When BaSrTi₂O₆ [#123] (uniaxial [100] strain of +2.4%) is calculated with r2SCAN, the hole mass (harmonic mean over directions) is 1.203 m_e, the energy relative to the unstrained cell is 6.454 meV/atom and the uniaxial stress, positive in tension is 6.913 GPa.